Computed values

An F atom (bonded to Si of the surface) of reacted hexafluorobutadiene (split into C2F3 (on N and Si), C2F2 (on N and Si) and F (on Si)) on bare β-Si$_{3}$N$_{4}$ (0001) surface (at a coverage of 0.67/nm²) was studied in PBEsol ΔSCF on r²SCAN+rVV10 geometries (remark: its lab check passed, but had no case like this; the surface is metastable, as it has a lower form; other products may be lower), where its core-level F 1s binding energy (from the vacuum level of the adsorbate-free surface, calibrated to one measured line) equals 691.52 eV.
An F atom (bonded to Ta, and to Si of the surface) of intact adsorbed TaF5 on bare NiSi(010), in the setting Pnma, whose b is the shortest axis (coverage 0.89 per nm²) was studied in RPBE ΔSCF on r²SCAN+rVV10 geometries (remark: its lab check passed, but had no case like this; the thin slab distorts; the surface is metastable, as it has a lower form; partly dissociated, with a bond stretched by over 18%; at best metastable, as a reacted form is lower), where its core-level F 1s binding energy (from the Fermi level, calibrated to one measured line) equals 685.98 eV.
An F atom (in a molecule with no bond to the surface; bonded to H; accepting 2 H bonds from O, donating an H bond to O) of intact adsorbed HF on hydroxylated α-Al$_{2}$O$_{3}$(0001) termination with 15.3 μ-OH/nm² (at a coverage of 0.73/nm²) was studied in PBEsol ΔSCF on r²SCAN+rVV10 geometries (remark: its lab check passed, but had no case like this), where its core-level F 1s binding energy (from the vacuum level of the adsorbate-free surface, calibrated to one measured line) equals 689.73 eV.
Within r²SCAN ΔSCF on r²SCAN+rVV10 geometries, an F atom (bonded to N of the surface) of reacted F2 (split into F (on N) and F (on Hf)) on aminated m-HfO$_{2}$(001) with 3.8 bridging NH$_{2}$/nm² and 3.8 bridging OH/nm² (at a coverage of 0.95/nm²) (remark: its lab check passed, but had no case like this; the surface is metastable, as it has a lower form; other products may be lower; less sure, as electrons probably drifted into a level that the hole pulls down) is found to have a core-level F 1s binding energy (from the vacuum level of the adsorbate-free surface, calibrated to one measured line) of 691.42 eV.
An F atom (in F5W; bonded to W, and to Zn of the surface) of the adsorbed product of the step WF6 → WF5* + F* on clean wurtzite ZnO(10-10) (at a coverage of 0.75/nm²) was studied in PBEsol ΔSCF on r²SCAN+rVV10 geometries (remark: its lab check passed, but had no case like this; the product may have lower forms; less sure, as electrons probably drifted into a level that the hole pulls down), where its core-level F 1s binding energy (from the vacuum level of the adsorbate-free surface, calibrated to one measured line) equals 691.04 eV.
Within HSE06 ΔSCF on r²SCAN+rVV10 geometries, an F atom (in ClF, which has no bond to the surface; bonded to Cl) of reacted ClF3 (split into ClF (with no bond to the surface) and 2 × F (on Si)) on 4H-SiC(0001):H (one H on every first-layer Si) (at a coverage of 1.02/nm²) (remark: other products may be lower; less sure, as electrons probably drifted into a level that the hole pulls down; a charge-transfer final state, so the main line may lie higher) is found to have a core-level F 1s binding energy (from the vacuum level of the adsorbate-free surface, calibrated to one measured line) of 689.08 eV.
Within HSE06 ΔSCF on r²SCAN+rVV10 geometries, an F atom (in F5Mo; bonded to Mo, and to In of the surface; F-Mo 1.93 Å, F-surface In 2.30 Å; one of 2 alike) of reacted MoF6 (split into F5MoO (with O from the slab, on In) and F (on In)) on clean bixbyite In$_{2}$O$_{3}$(111) surface (at a coverage of 0.56/nm²) (remark: its lab check passed, but had no case like this; other products may be lower; less sure, as electrons probably drifted into a level that the hole pulls down) is found to have a core-level F 1s binding energy (from the vacuum level of the adsorbate-free surface, calibrated to one measured line) of 691.17 eV.
An F atom (in F3Si; bonded to Si) of reacted SiF4 (split into F3Si (on Ta) and F (on Ta)) on bare Ta(110) (coverage 0.81 per nm²) was studied in PBEsol ΔSCF on r²SCAN+rVV10 geometries (remark: its lab check passed, but had no case like this; other products may be lower), where its core-level F 1s binding energy (from the Fermi level, calibrated to one measured line) equals 685.91 eV.